{"compound": "tetragonal Al₃NiMn₂", "space_group": "P4/mmm, no. 123", "system": "(110) surface plane, 7.8 Å thick", "method": "DFT-PBEsol", "density of states within about 0.2 eV of the Fermi level [states/eV per atom]": 0.627, "spin polarisation near the Fermi level [%]": -13.91, "largest spin moment on one atom [μB]": 2.713}
{"compound": "6H-Ta₂SrBa₃O₉", "system": "neutral Ba vacancy (V_{Ba}) (12-fold site), 30-atom supercell", "method": "DFT (LDA)", "remark": "doubtful: the moment doesn't fit the electron count, so bands are partly filled on this k-mesh", "computed widest gap near the Fermi level [eV]": 3.767, "computed gap between filled and empty levels [eV]": 0.000}
{"compound": "tetragonal Sn₆InNi₄", "space_group": "I4̄2m, no. 121", "system": "(001) surface plane, 14.1 Å thick", "method": "DFT-HSE06", "computed band gap [eV]": 0.0}
{"compound": "Ca3SbBr3", "space_group": "Pm-3m", "method": "DFT-r2SCAN", "electron effective mass [electron masses]": 0.42}
{"compound": "BaAg2HfSe4", "space_group": "I222", "method": "HSE03", "computed band gap [eV]": 1.5}
{"compound": "tetragonal Cu₃Rh", "space_group": "I4/mmm, no. 139", "method": "DFT-PBEsol", "volume [Å³ per atom]": 12}
{"compound": "trigonal HgMgTe₂", "space_group": "P3m1, no. 156", "method": "DFT-PBEsol", "remark": "doubtful: two programs disagree under PBEsol", "computed band gap [eV]": 0.3}
{"compound": "orthorhombic BeCsF₃", "space_group": "P2₁2₁2₁, no. 19", "system": "(100) surface plane, 7.2 Å thick", "method": "PET-OMAD-S (machine-learned potential)", "surface energy [J/m²]": 0.2}